First-principles data

Task: estimate the r2SCAN+U result for RuNiY2O6 (P2_1/c).
Answer: d$_{NN}$(Ru–O) 1.96 angstrom, d$_{NN}$(Ni–O) 2.04 angstrom and d$_{NN}$(Y–O) 2.25 angstrom

Q: What does r2SCAN give for Y$_{2}$Pd$_{5}$Sn$_{2}$ (P4/mmm)?
A: The d$_{NN}$(Pd–Sn) is 2.60 angstrom, the d$_{NN}$(Pd–Pd) is 2.89 angstrom, the d$_{NN}$(Y–Pd) is 2.89 angstrom and the d$_{NN}$(Y–Sn) is 3.35 angstrom.

Task: estimate the r2SCAN result for ScRh$_{2}$IrB (P4/mmm).
Answer: d$_{NN}$(Ir–B) 2.05 angstrom, d$_{NN}$(Rh–B) 2.05 angstrom and d$_{NN}$(Sc–Rh) 2.90 angstrom

Task: estimate the r2SCAN result for Ba$_{2}$Pd$_{3}$CuGe$_{4}$ (P$\bar{4}$m2).
Answer: d$_{NN}$(Cu–Ge) 2.54 angstrom, d$_{NN}$(Pd–Ge) 2.54 angstrom and d$_{NN}$(Ba–Ge) 3.42 angstrom